First-principles data

CH3CCCCH2 on the (110) surface of molybdenum by optB88-vdW//rev-vdW-DF2 (remark: the same calculation in rev-vdW-DF2 missed its lab check) => formation energy with CH4(g) and H2(g) as reference states 3.63 eV
(O2)_i in amorphous In–Ga–Zn–O (In:Ga:Zn = 2:1:3), at a site beside a void where it rests at charge 0 as a triplet O2 molecule, with O bonded to Zn at 2.32 Å, and O bonded to Zn at 2.35 Å, Fermi level at the conduction band minimum, against O2 gas by HSE06 (remark: a learned potential made the glass; not checked against measurements, and a related check on crystals missed; without dispersion; one site in one model) => energy of formation for charge state -1 1.14 eV, energy of formation for charge state -2 0.25 eV
CH3O on (110)-oriented tetragonal MoSi2 with a mixed Mo/Si terminating layer by RPBE//rev-vdW-DF2 (remark: the same calculation in rev-vdW-DF2 missed its lab check) => formation energy (gas-phase references: CH4, H2O, H2) 0.85 eV
SiH2SiH2 on Si-terminated TiSi(210) (b < c < a setting) by r2SCAN+rVV10//rev-vdW-DF2 (remark: the same calculation in rev-vdW-DF2 missed its lab check) => formation energy with SiH4(g) and H2(g) as reference states -1.70 eV